Within RS-DDH, MgK2GeSe4 (I-42m) (+2.4% isotropic strain within the (110) plane) is found to have a calculated direct band gap of 3.467 eV.

MoSnS4 (Cm) was studied in r2SCAN+rVV10, where its frequency of the lowest Γ-point optical mode (negative values denote imaginary frequencies) equals 55.01 cm-1.

Within hybrid DFT (HSE06), Sc4Ba3O9 (R-3) is found to have a formation energy from the elements of -3.37 eV per atom.

Rh6CuNiAl4 (I4/mmm) was studied in DFT-PBEsol, where its frequency of the lowest Γ-point optical mode (negative values denote imaginary frequencies) equals 79.71 cm-1.

Within DFT-PBEsol, Nb5In (P4/mmm) is found to have a bulk modulus K of 166 GPa.

Mo3Ta (P4/mmm) was studied in DFT-PBEsol (remark: without LO-TO splitting), where its maximum zone-center phonon frequency (no LO-TO splitting) equals 256 cm-1.

Ti3Zr3SiAs2 (P-62m) was studied in PBEsol+SOC, where its DOS near EF (about ±0.2 eV) equals 0.430 states/eV per atom.

KLiPdCl6 (P312) (-0.8% biaxial strain in the (11-20) plane) was studied in DFT (r2SCAN), where its total (electronic + ionic) dielectric constant equals 5.8.